Calculated properties

formula  space group  method  result
ZnCo2Te4  Fd-3m  r2SCAN meta-GGA  first-neighbor distance r(Co–Te) 2.57 angstrom; first-neighbor distance r(Zn–Te) 2.64 angstrom
Ag2Al3  P-1  r2SCAN meta-GGA  first-neighbor distance r(Ag–Al) 2.77 angstrom; nearest-neighbour Al–Al distance 2.78 angstrom
Rb3AlS3  C2/m  r2SCAN+rVV10  first-neighbor distance r(Al–S) 2.23 angstrom; first-neighbor distance r(Rb–S) 3.19 angstrom
CaFe2Al  Pmma  r2SCAN meta-GGA  nearest-neighbour Fe–Fe distance 2.45 angstrom; first-neighbor distance r(Fe–Al) 2.53 angstrom; first-neighbor distance r(Ca–Fe) 2.94 angstrom
Sr4As3  Pbam  r2SCAN+rVV10  nearest-neighbour As–As distance 2.52 angstrom; first-neighbor distance r(Sr–As) 3.00 angstrom
Pd3GeAs  Pmc21  r2SCAN meta-GGA  first-neighbor distance r(Pd–As) 2.44 angstrom; first-neighbor distance r(Pd–Ge) 2.44 angstrom
K4Y3NpSe8  R-3m  r2SCAN+rVV10  first-neighbor distance r(Y–Se) 2.88 angstrom; first-neighbor distance r(Np–Se) 2.94 angstrom; first-neighbor distance r(K–Se) 3.24 angstrom
TlCrO4  Pnma  r2SCAN meta-GGA  first-neighbor distance r(Cr–O) 1.58 angstrom; first-neighbor distance r(Tl–O) 2.22 angstrom